Computed values

DFT-r2SCAN predicts that an In atom (with a share of the trapped electrons; neighbours O at 2.11, 2.16, 2.22, 2.34 and 2.42 Å; nearest metal In at 2.90 Å; 2.87 Å from the defect) at interstitial H (charge -1; as a hydroxyl; nearest metals Zn at 2.3 Å, Zn at 2.4 Å, Zn at 2.5 Å, In at 2.9 Å and Zn at 2.9 Å) in amorphous In-Ga-Zn-O (In:Ga:Zn = 5:1:6) (remark: not checked against measurements; a learned potential made the glass; it may ionize in a larger cell; metals trap two of the electrons, and in HSE06 such forms are almost never as stable as charge +1; includes a lasting rearrangement of the glass; without the cell's charged background, about 0.2 eV higher per unit of positive charge; with the core hole its sign may differ) has an initial-state In 1s core-level binding energy shift relative to the In average in the defect-free film of 0.10 eV and an In 1s binding energy shift in the initial-state approximation, relative to the same atom without the defect of -0.32 eV.
DFT-r2SCAN gives an In atom (neighbours O at 2.09, 2.09, 2.15, 2.17 and 2.19 Å; H at 1.92 Å; nearest metal In at 3.02 Å; 1.92 Å from the defect) at interstitial H (charge -1; as H on metal; nearest metals In at 1.9 Å, In at 1.9 Å, In at 2.4 Å, In at 3.1 Å and In at 3.2 Å) in amorphous indium-gallium oxide (3:1 In:Ga) (remark: not checked against measurements; a learned potential made the glass; usually not the lowest form at this charge; without the cell's charged background, about 0.2 eV higher per unit of positive charge; with the core hole its sign may differ) an initial-state In 1s core-level binding energy shift relative to the In average in the defect-free film of -0.56 eV and an In 1s binding energy shift in the initial-state approximation, relative to the same atom without the defect of -0.10 eV.
DFT-r2SCAN predicts that an In atom (bonded to 6 O; 3.92 Å from the defect) at an O vacancy holding one H (charge +1; as H on metal; the missing O was bonded to 3 In and 1 Zn; nearest metals In at 2.1 Å, Zn at 2.4 Å, In at 2.6 Å, In at 2.7 Å and In at 3.0 Å) in amorphous indium-zinc oxide (2:1 In:Zn) (remark: not checked against measurements; a learned potential made the glass; includes a lasting rearrangement of the glass; without the cell's charged background, about 0.2 eV higher per unit of positive charge; with the core hole its sign may differ) has an initial-state In 1s core-level binding energy shift relative to the In average in the defect-free film of 0.07 eV and an In 1s binding energy shift in the initial-state approximation, relative to the same atom without the defect of 0.25 eV.
DFT-r2SCAN predicts that an In atom (bonded to 6 O; 3.96 Å from the defect) at interstitial H (charge +1; as a hydroxyl; nearest metals In at 2.6 Å, In at 2.7 Å, In at 3.1 Å, In at 3.3 Å and In at 3.4 Å) in am-In2O3 (remark: not checked against measurements; a learned potential made the glass; includes a lasting rearrangement of the glass; without the cell's charged background, about 0.2 eV higher per unit of positive charge; with the core hole its sign may differ) has an initial-state In 1s core-level binding energy shift relative to the In average in the defect-free film of -0.08 eV and an In 1s binding energy shift in the initial-state approximation, relative to the same atom without the defect of -0.10 eV.
DFT-r2SCAN gives an In atom (bonded to 6 O; 2.60 Å from the defect) at interstitial H (charge -1; as a hydroxyl; nearest metals Ga at 2.3 Å, Ga at 2.6 Å, In at 2.6 Å, In at 2.9 Å and Ga at 3.1 Å) in amorphous indium-gallium oxide (1:1 In:Ga) (remark: not checked against measurements; a learned potential made the glass; metals trap two of the electrons, and in HSE06 such forms are almost never as stable as charge +1; includes a lasting rearrangement of the glass; without the cell's charged background, about 0.2 eV higher per unit of positive charge; with the core hole its sign may differ) an initial-state In 1s core-level binding energy shift relative to the In average in the defect-free film of -0.03 eV and an In 1s binding energy shift in the initial-state approximation, relative to the same atom without the defect of 0.16 eV.
DFT-r2SCAN gives an In atom (bonded to 6 O; 2.78 Å from the defect) at an O vacancy holding two H (charge +2; as one H on metal and a hydroxyl; the missing O was bonded to 4 In; nearest metals In at 2.1 Å, In at 2.3 Å, In at 2.3 Å, In at 2.6 Å and Ga at 3.5 Å) in amorphous In-Ga-Zn oxide (In:Ga:Zn = 3:1:2) (remark: not checked against measurements; a learned potential made the glass; without the cell's charged background, about 0.2 eV higher per unit of positive charge; with the core hole its sign may differ) an initial-state In 1s core-level binding energy shift relative to the In average in the defect-free film of 0.56 eV and an In 1s binding energy shift in the initial-state approximation, relative to the same atom without the defect of 0.26 eV.
DFT-r2SCAN predicts that an In atom (bonded to 6 O; 3.57 Å from the defect) at interstitial H (charge -1; as H on metal; nearest metals Zn at 1.7 Å, In at 1.9 Å, In at 2.3 Å, In at 3.1 Å and In at 3.4 Å) in amorphous indium-zinc oxide (5:1 In:Zn) (remark: not checked against measurements; a learned potential made the glass; usually not the lowest form at this charge; without the cell's charged background, about 0.2 eV higher per unit of positive charge; with the core hole its sign may differ) has an initial-state In 1s core-level binding energy shift relative to the In average in the defect-free film of -0.29 eV and an In 1s binding energy shift in the initial-state approximation, relative to the same atom without the defect of 0.07 eV.
DFT-r2SCAN predicts that an In atom (bonded to 6 O; to 5 O without the defect; 2.80 Å from the defect) at interstitial H (charge -1; as a hydroxyl; nearest metals Ga at 2.4 Å, Ga at 2.5 Å, Ga at 2.6 Å, Ga at 2.6 Å and In at 2.8 Å) in amorphous indium-gallium oxide (1:2 In:Ga) (remark: not checked against measurements; a learned potential made the glass; metals trap two of the electrons, and in HSE06 such forms are almost never as stable as charge +1; includes a lasting rearrangement of the glass; without the cell's charged background, about 0.2 eV higher per unit of positive charge; with the core hole its sign may differ) has an initial-state In 1s core-level binding energy shift relative to the In average in the defect-free film of -0.36 eV and an In 1s binding energy shift in the initial-state approximation, relative to the same atom without the defect of -0.14 eV.